Computed values

HSE06@PBE run on Ag2IBr (P4/nmm), (100) surface, 8.6 Å film finished: valence band maximum below the vacuum level = 6.50 eV